Calculated properties

rev-vdW-DF2//r2SCAN+rVV10 run on alpha-cristobalite SiO2 (101) surface, single silanol coverage 4.9 /nm², reaction O-H* + O-SiCl3* → (O)2SiCl2* + HCl (later ligand exchange; following O-H* + SiCl4 → O-SiCl3* + HCl; the grafted Si is bonded to one O of the surface), 1.63 nm² surface cell (remark: r2SCAN+rVV10 missed its lab check on barriers) finished: forward activation energy = 1.37 eV, reverse reaction barrier relative to the adsorbed product state = 1.41 eV